[r²SCAN + spin-orbit coupling] Zn₂GeF₆ (#162), p-type carriers: thermopower S with 1e+18 carriers/cm³ at 900 K = 735 μV/K, thermopower S with 1e+19 carriers/cm³ at 900 K = 537 μV/K, thermopower S with 1e+20 carriers/cm³ at 900 K = 341 μV/K, thermopower S with 1e+21 carriers/cm³ at 900 K = 164 μV/K
[HSE06 + spin-orbit coupling] wurtzite boron nitride, p-type carriers: peak τ-scaled power factor σS²/τ at room temperature = 8.4 ×10¹⁰ W/(m K² s), peak τ-scaled power factor σS²/τ at 600 K = 24 ×10¹⁰ W/(m K² s), peak τ-scaled power factor σS²/τ at 900 K = 49 ×10¹⁰ W/(m K² s)
[DFT (r2SCAN)] β-TiCu₃: λe-ph = 0.34, percentage of the electron-phonon coupling constant λ from the three lowest branches = 32 %, SC transition temperature (Tc) = 0.00 K, anisotropic Tc = 0.00 K, electronic heat capacity coefficient renormalised by electron-phonon coupling = 8.0 mJ/(K² mol of formula units), density of states at the Fermi level for both spins = 0.64 per eV per atom
[DFT (r2SCAN)] Mg3ZnO4 (R-3m), at 600 K: phonon frequency below which 50% of the heat is carried = 177 1/cm, phonon frequency below which 90% of the heat is carried = 421 1/cm